Task: estimate the DFT (r2SCAN) result for trigonal Hf<sub>6</sub>C<sub>2</sub>N<sub>3</sub> (P-31m, trigonal).
Answer: electrons per atom (filled shells, Hf 5d) 2.7, band centre from the Fermi level (filled shells, Hf 5d) -3.13 eV, electrons per atom (filled shells, C 2p) 3.3, band centre from the Fermi level (filled shells, C 2p) -3.34 eV, electrons per atom (filled shells, N 2p) 4.1 and band centre from the Fermi level (filled shells, N 2p) -4.51 eV

Q: What does DFT (r2SCAN) give for Ta2Cu (I4/mcm)?
A: The colour CIELAB (L*) is 81, the colour CIELAB (a*) is 2, the colour CIELAB (b*) is 6 and the colour CIELAB (C*) is 7.